compound & space group & case & theory & remark & theoretical band gap E$_g$ [eV] & experiment \\
\hline
Mo2SSe3 & P3m1 & - & optB88-vdW & - & 0.8 & - \\
MoW$_3$O$_{12}$ & I4mm & +1.5% (100) biaxial strain & HSE06@PBE & - & 2.0 & - \\
Co$_9$NbVTi & P4mm & - & r2SCAN & - & 0.0 & - \\
WSTe & P-3m1 & - & PBE0 & - & 1.3 & - \\
ZrTiN2 & R-3m & - & rSCAN & - & 0.0 & - \\
HfGe$_2$SiO$_8$ & Cmmm & - & HSE06@PBE & - & 4.2 & - \\
VCdO$_3$ & Cmcm & Cmc21 symmetry before relaxation & PBEsol & doubtful: the gap is so narrow that the bands may be crossed or inverted & 0.0 & - \\
Pb2ZrTiO6 & P4/mmm & - & rSCAN & - & 2.0 & - \\
Hf$_2$ScKO$_6$ & Amm2 & - & GW (G0W0@PBEsol) & - & 5.7 & - \\
GeSb2SeTe3 & - & sheet, +2% uniaxial strain along a shortest lattice vector, other dimensions held & PBE0@PBE & - & 1.5 & - \\
Mn6ZnGeC2 & P4/mmm & +1.5% uniaxial strain along [001], other dimensions held & LDA & - & 0.0 & - \\
TiHfPb$_2$O$_6$ & I4mm & at 2.5 gigapascals & rev-vdW-DF2 & - & 2.3 & - \\
2H-SiC & P63mc & started as wurtzite & GW (G0W0@PBE) & - & 3.2 & band gap = 3.2 eV (2H) \\
Na$_6$AsPSe$_8$ & P-4 & -0.75% (001) biaxial strain & PBE & - & 0.7 & - \\
GaFe$_3$O$_6$ & R3 & +1% (0001) biaxial strain, out-of-plane dimension fixed & LDA & - & 0.4 & - \\
B1 CsBr & - & - & GW (G0W0@LDA) & - & 6.7 & CsBr (Pm-3m): band gap = 7.3 eV \\
TaFeSe$_2$Te$_2$ & P-6m2 & - & rVV10 & - & 0.0 & - \\
Y6TaNbO14 & C2/m & -0.75% biaxial strain in the (010) plane & r2SCAN & - & 3.4 & - \\
NbMoW$_2$Te$_8$ & P3m1 & at 4 gigapascals & rev-vdW-DF2 & - & 0.0 & - \\
cubic TiBaO$_3$ & - & -1.2% (111) biaxial strain & GW (G0W0@PBEsol) & - & 3.1 & unstrained TiBaO3 (Pm-3m): band gap = 3.41 eV (thermal gap from high-temperature equilibrium conductivity (above 600 C), conductivity minimum vs PO2) \\
Al$_2$GaAs$_3$ & P3m1 & +2.4% (0001) biaxial strain & r2SCAN & - & 1.1 & - \\
TaWTe$_4$ & - & two-dimensional structure, biaxial in-plane strain ε = -1.5% & RPBE & - & 0.0 & - \\
quartz-type GaAsO$_4$ & - & +1.6% (10-10) biaxial strain & HSE06@PBE & - & 5.1 & - \\
TiSiO$_4$ & P2 & - & revTPSS & - & 4.0 & - \\